DFT results

a free-standing (101) film of 8 cation layers cut from polar orthorhombic (Pca21) HfO2, polar axis c, with 1 × (O added as a peroxide) on each face per 36 Å² cell by HSE06 on r2SCAN+rVV10 geometries (remark: not checked against measurements; includes the effect of the field from its faces' net charge; it may have no barrier to the lower form; only metastable) -> slab energy in excess of the bulk crystal and free O2 at 0 K, divided by the total area of both surfaces 1.956 J m-2, total energy referenced to the bulk monoclinic (P21/c) crystal and isolated O2 molecules at T = 0 K 628.0 meV per cation, energy to add oxygen from O2 to the adsorbate-free film as peroxide, per added atom (negative if downhill) 0.076 eV